DFT results

ordered Cd0.2Zn0.8Te (I-4), Te_i (q = 0) defect, 30-atom supercell, referenced to the pure elements / LDA (remark: doubtful: it includes the strain energy of another functional's geometry) / E_form 2.01 eV
ZrTi2SnS8 (P3m1), neutral Ti vacancy (site 2 of 2), 36-atom cell, from the pure elements / LDA (remark: doubtful: it includes the strain energy of another functional's geometry) / E_form 4.85 eV
Li2HfTeO6 (R3), v_Hf (q = 0) defect, 70-atom supercell, referenced to the pure elements / r2SCAN / E_form 17.94 eV
Ca6RhPt (P-31c), Pt_Rh (q = 0) defect, 32-atom supercell, referenced to the pure elements / PBEsol / E_form -1.20 eV
Ti3C2O (C2/m), neutral Ti vacancy (site 1 of 2), 36-atom cell, from the pure elements / PBEsol / E_form 4.98 eV
LaIr2Al3 (Cmcm), Al_La (q = 0) defect, 24-atom supercell, referenced to the pure elements / r2SCAN+SOC (remark: doubtful: it includes the strain energy of another functional's geometry) / E_form 3.04 eV
Pb4F7I (Cmcm), v_F (q = 0) defect (11-fold site), 24-atom supercell, referenced to the pure elements / r2SCAN+rVV10 / E_form 5.30 eV
Cu3VS4 (I-42m), Va_V (q = 0) defect, 32-atom supercell, referenced to the pure elements / PET-OMat-S (machine-learned potential) / E_form 4.74 eV